{"formula": "monoclinic Pt6La2Sb", "sg": "C2/m", "xc": "r²SCAN", "colour CIELAB (L*)": 77, "colour CIELAB (a*)": 2, "colour CIELAB (b*)": 5, "colour CIELAB (C*)": 5}
{"formula": "monoclinic Pd7Ca3P4", "sg": "C2/m", "xc": "r²SCAN", "electrons per atom (filled shells, Pd 4d)": 9.3, "band centre from the Fermi level (filled shells, Pd 4d) [eV]": -3.45, "electrons per atom (filled shells, P 3p)": 4.0, "band centre from the Fermi level (filled shells, P 3p) [eV]": -4.07}
{"formula": "Zr5IrZn4", "sg": "P4/mmm", "xc": "r²SCAN", "reflectance (450 nm) [%]": 52, "reflectance (550 nm) [%]": 58, "reflectance (633 nm) [%]": 57, "reflectance (650 nm) [%]": 57}
{"formula": "orthorhombic In3Nb2Ti3", "sg": "Immm", "xc": "r²SCAN", "resistivity times mean free path along worst axis [×10⁻¹⁶ Ω m²]": 40.6}
{"formula": "monoclinic La2NaRbBr8", "sg": "P2/m", "xc": "r2SCAN+rVV10 shifted to the HSE06 gap", "onset of direct absorption at 1 per μm [eV]": 4.85, "theoretical onset above band gap [eV]": 0.09, "onset of direct absorption at 10 per μm [eV]": 5.09, "direct absorption at 589 nm [per μm]": 0.00, "efficiency of an ideal solar cell 0.5 μm thick by direct absorption [%]": 0.0}
{"formula": "monoclinic NbRbOCl4", "sg": "C2", "xc": "r2SCAN + SOC", "valence spin splitting [meV]": 8, "conduction spin splitting [meV]": 0.00}
{"formula": "rhombohedral AlCu2CoSc4", "sg": "R-3m", "xc": "r²SCAN", "unscreened plasma energy of free electrons [eV]": 3.76, "least unscreened plasma energy over polarisations [eV]": 3.44, "lowest plasmon [eV]": 13.59, "sunlight absorbed by an opaque piece [%]": 45, "daylight through a 10 nm film [%]": 33, "width of hyperbolic range [eV]": 0.00}
{"formula": "tetragonal Al2Au2Ca", "sg": "P4/nmm", "xc": "r²SCAN", "bulk modulus [GPa]": 90}
{"formula": "orthorhombic Zn2Au5Ag", "sg": "Immm", "xc": "r²SCAN", "states at the Fermi level [per eV per atom]": 0.28}
{"formula": "Y2Rh3Zn", "sg": "P63/mmc", "xc": "r²SCAN", "colour CIELAB (L*)": 80, "colour CIELAB (a*)": 1, "colour CIELAB (b*)": -1, "colour CIELAB (C*)": 1}
{"formula": "orthorhombic Bi3In7", "sg": "Cmmm", "xc": "r2SCAN+rVV10", "volume [Å³/atom]": 28.2}
{"formula": "triclinic C13H18N2O3Sn", "sg": "P-1", "xc": "r2SCAN+rVV10", "electrons per atom (filled shells, Sn 5p)": 1.3, "band centre from the valence band top (filled shells, Sn 5p) [eV]": -4.31, "electrons per atom (filled shells, C 2p)": 2.8, "band centre from the valence band top (filled shells, C 2p) [eV]": -5.22, "electrons per atom (filled shells, O 2p)": 4.5, "band centre from the valence band top (filled shells, O 2p) [eV]": -4.61}
{"formula": "La3RuAg", "sg": "P-1", "xc": "r²SCAN", "plasma frequency [eV]": 2.11, "rms Fermi velocity [×10⁵ m/s]": 2.59, "resistivity times mean free path [×10⁻¹⁶ Ω m²]": 31.0, "lowest plasma frequency [eV]": 1.98, "highest plasma frequency [eV]": 2.24, "resistivity times mean free path along best axis [×10⁻¹⁶ Ω m²]": 28.0}
{"formula": "monoclinic Pt4RhLa7", "sg": "Cm", "xc": "r²SCAN", "plasma frequency [eV]": 2.32, "rms Fermi velocity [×10⁵ m/s]": 2.96, "resistivity times mean free path [×10⁻¹⁶ Ω m²]": 28.7, "lowest plasma frequency [eV]": 2.12, "highest plasma frequency [eV]": 2.55, "resistivity times mean free path along best axis [×10⁻¹⁶ Ω m²]": 24.7}
{"formula": "tetragonal Fe2LuB2", "sg": "I4/mmm", "xc": "r²SCAN", "electrons per atom (filled shells, B 2p)": 2.6, "band centre from the Fermi level (filled shells, B 2p) [eV]": -3.41}
{"formula": "Zr3Pd2ZnAl3", "sg": "P-62m", "xc": "r²SCAN", "electrons per atom (filled shells, Al 3p)": 2.5, "band centre from the Fermi level (filled shells, Al 3p) [eV]": -3.07}